| compound | case | theory | remark | result |
|---|---|---|---|---|
| amorphous N40O20Si40 | O vacancy, mean over sites | DFT-HSE06 | this method missed its lab check in oxides; a learned potential made the glass; only 6 of 12 sites gave a value | E_vert(+1→+2) referenced to the valence band maximum -0.50 eV |
| amorphous Al42.86N14.29O42.86 | N vacancy, mean over sites | DFT-HSE06 | this method missed its lab check in oxides; a learned potential made the glass; only 1 of 6 sites gave a value | E_vert(+1→0) referenced to the valence band maximum 4.78 eV; vertical trap depth below the conduction band edge for q = +1 → 0 -0.26 eV |
| amorphous GeO2 | C on O's site, mean over sites | DFT-HSE06 | this method missed its lab check; a learned potential made the glass; often inside a band | E_vert(-1→-2) referenced to the valence band maximum 6.10 eV; vertical trap depth below the conduction band edge for q = -1 → -2 -0.90 eV |
| amorphous Si0.4286N0.5714 | Ru atom occupying a Si site, mean over sites | DFT-HSE06 | this method missed its lab check in oxides; a learned potential made the glass | E_vert(-2→-1) referenced to the valence band maximum 1.97 eV; vertical trap depth below the conduction band edge for q = -2 → -1 2.24 eV |
| amorphous Al20La20O60 | Bi atom occupying a La site, mean over sites | DFT-HSE06 | this method missed its lab check; a learned potential made the glass; only 1 of 6 sites gave a value | E_vert(+2→+1) referenced to the valence band maximum 3.34 eV; vertical trap depth below the conduction band edge for q = +2 → +1 2.03 eV |
| amorphous O66.67Zr33.33 | Cr atom occupying a Zr site, mean over sites | DFT-HSE06 | this method missed its lab check; a learned potential made the glass | E_vert(0→+1) referenced to the valence band maximum 0.07 eV; vertical trap depth below the conduction band edge for q = 0 → +1 5.11 eV; E_vert(0→-1) referenced to the valence band maximum 3.29 eV; vertical trap depth below the conduction band edge for q = 0 → -1 1.91 eV |
| amorphous Hf16.67O66.67Si16.67 | Ag in an interstitial position, mean over sites | DFT-HSE06 | this method missed its lab check; a learned potential made the glass; only 1 of 6 sites gave a value | E_vert(+3→+2) referenced to the valence band maximum 1.02 eV; vertical trap depth below the conduction band edge for q = +3 → +2 4.99 eV; E_vert(+1→0) referenced to the valence band maximum 5.51 eV; vertical trap depth below the conduction band edge for q = +1 → 0 0.42 eV |
| amorphous O60Sn20Zn20 | Co in an interstitial position, mean over sites | DFT-HSE06 | this method missed its lab check; a learned potential made the glass; only 3 of 6 sites gave a value | E_vert(+1→+2) referenced to the valence band maximum 1.39 eV; vertical trap depth below the conduction band edge for q = +1 → +2 1.08 eV |
| amorphous O66.67Si33.33 | Ag atom occupying a Si site, mean over sites | DFT-HSE06 | this method missed its lab check; a learned potential made the glass; HSE06 spreads holes too much in silica | E_vert(0→-1) referenced to the valence band maximum 3.63 eV; vertical trap depth below the conduction band edge for q = 0 → -1 3.86 eV |
| amorphous Zr2Al2O7 | interstitial Ag, mean over sites | DFT-HSE06 | this method missed its lab check; a learned potential made the glass; only 3 of 6 sites gave a value; often inside a band | E_vert(+1→+2) referenced to the valence band maximum -0.46 eV; vertical trap depth below the conduction band edge for q = +1 → +2 5.65 eV |
| amorphous Hf33.33O66.67 | Pd atom occupying a Hf site, mean over sites | DFT-HSE06 | this method missed its lab check; a learned potential made the glass | E_vert(-3→-2) referenced to the valence band maximum 1.94 eV; vertical trap depth below the conduction band edge for q = -3 → -2 3.68 eV; E_vert(-4→-3) referenced to the valence band maximum 2.30 eV; vertical trap depth below the conduction band edge for q = -4 → -3 3.32 eV |
| amorphous HfAl2O5 | Cu on Al's site, mean over sites | DFT-HSE06 | this method missed its lab check; a learned potential made the glass; only 3 of 6 sites gave a value | E_vert(+1→0) referenced to the valence band maximum 3.06 eV; vertical trap depth below the conduction band edge for q = +1 → 0 2.69 eV |